Simulation summary

Calculations on butanethiol adsorbed on hydroxylated (-111) surface of monoclinic HfO2 with terminal and bridging OH coverages of 2.3 and 2.3 nm⁻², respectively (1.31 nm² supercell) with r2SCAN+rVV10 (remark: not checked against measurements) yield an adsorption energy for molecular (undissociated) adsorption, negative if favorable of -1.26 eV.
Calculations on the reaction SiH3(NSi2H6) → SiH2(NSi2H6)* + H* at a full inhibitor layer of butanethiol (bound by BuSH → C4H9S* + ½ H2; 5.6 per nm²), less one molecule per cell, on bare TiN(100) (1.78 nm² cell) with optB88-vdW//r2SCAN+rVV10 (remark: not checked against measurements; its electronic state is in doubt; the reference layer relaxed to a lower form) yield an activation barrier from the adsorbed state of 1.72 eV.
With transition-state theory on HSE06-D3(BJ)//r2SCAN+rVV10, we obtain for the reaction N-H* + Hf(NEtMe)4 → N-Hf(NEtMe)3* + HNEtMe (Hf(NEtMe)4 = tetrakis(ethylmethylamido)hafnium) on α-cristobalite SiO2(101) with 4.9 NH2 per nm² (1.63 nm² cell, gas at 10 Pa) (remark: r2SCAN+rVV10 missed its lab check on sticking probabilities; the slab has a lower form; the surface is metastable, as it has a lower form) an Arrhenius activation energy Ea with the adsorbed state as initial state, T = 250 °C of 0.35 eV, a log10 of the rate constant from the adsorbed state in s⁻¹ at 250 °C of 8.8, a log10 of the rate constant of the reverse reaction in s⁻¹ at 250 °C of 7.2 and a log10 of the reactive sticking probability at 250 °C of -4.4.